Task: estimate the HSE06 hybrid DFT result for AuInSnTe₄ (I4̄).
Answer: density 6.480 g/cm³, mean distance to the nearest neighbour 2.771 Å, lattice constant a 6.244 Å, lattice constant c 12.37 Å and mean distance from the Au site to its 4 nearest neighbours 2.759 Å

Task: estimate the DFT (PBEsol) result for CoW₃ (Fm3̄m).
Answer: density 17.46 g/cm³, mean distance to the nearest neighbour 2.662 Å, lattice constant a 6.147 Å and mean distance from the Co site to its 8 nearest neighbours 2.662 Å

Task: estimate the DFT (PBEsol) result for LaFe₂Sn (P6₃/mmc).
Answer: density 7.419 g/cm³, mean distance to the nearest neighbour 2.578 Å, lattice constant a 4.424 Å, lattice constant c 9.752 Å and mean distance from the Sn site to its 6 nearest neighbours 2.561 Å

Task: estimate the HSE06 hybrid DFT result for Rb2HfClBr5 (I4mm).
Answer: density 4.128 g/cm³, mean distance to the nearest neighbour 2.834 Å, lattice constant a 7.676 Å, lattice constant c 10.71 Å and mean distance from the Hf site to its 6 nearest neighbours 2.577 Å

Q: What does rev-vdW-DF2 give for NbMo3S2Se6 (P-6m2)?
A: The density is 6.305 g/cm³, the mean distance to the nearest neighbour is 2.515 Å, the lattice constant a is 3.302 Å, the lattice constant c is 25.62 Å and the mean distance from the Mo site to its 6 nearest neighbours is 2.506 Å.

Task: estimate the r2SCAN meta-GGA result for PbSn₄S₅ (C2/m).
Answer: density 5.607 g/cm³, mean distance to the nearest neighbour 2.882 Å, lattice constant a 13.70 Å, lattice constant b 4.133 Å, lattice constant c 10.12 Å and β of the conventional cell 119.5 °
Experiment gives PbSn4S5 (montesite) a density of 5.66 g/cm³ (natural, massive; species status uncertain).

Q: What does DFT (PBEsol) give for FeMn6Pd (Pmm2)?
A: The density is 9.434 g/cm³, the mean distance to the nearest neighbour is 2.418 Å, the lattice constant a is 2.505 Å, the lattice constant b is 7.996 Å, the lattice constant c is 4.323 Å and the mean distance from the Mn site to its 12 nearest neighbours is 2.475 Å.

Q: What does r2SCAN meta-GGA give for Sc₄As₃S (Cmmm)?
A: The density is 4.571 g/cm³, the mean distance to the nearest neighbour is 2.705 Å, the lattice constant a is 7.658 Å, the lattice constant b is 10.82 Å, the lattice constant c is 3.828 Å and the mean distance from the As site to its 6 nearest neighbours is 2.706 Å.

Q: What does DFT (PBEsol) give for Sc₂CrCu₉ (P4/mmm)?
A: The density is 7.355 g/cm³, the mean distance to the nearest neighbour is 2.631 Å, the lattice constant a is 3.787 Å, the lattice constant c is 11.24 Å and the mean distance from the Cu site to its 12 nearest neighbours is 2.669 Å.

Q: What does DFT (PBEsol) give for Ti₂Ni₇ (Fmmm)?
A: The density is 8.138 g/cm³, the mean distance to the nearest neighbour is 2.328 Å, the lattice constant a is 4.423 Å, the lattice constant b is 8.077 Å, the lattice constant c is 11.57 Å and the mean distance from the Ni site to its first shell of neighbours is 2.518 Å.

Task: estimate the r2SCAN meta-GGA result for W₂Nb₃Ni (Pmmm).
Answer: density 11.95 g/cm³, mean distance to the nearest neighbour 2.628 Å, lattice constant a 2.637 Å, lattice constant b 4.079 Å, lattice constant c 9.110 Å and mean distance from the Nb site to its 12 nearest neighbours 2.922 Å

Task: estimate the r2SCAN meta-GGA result for BaSiF (R3̄m).
Answer: density 4.445 g/cm³, mean distance to the nearest neighbour 2.595 Å, lattice constant a 4.170 Å, lattice constant c 27.45 Å and mean distance from the Si site to its first shell of neighbours 2.541 Å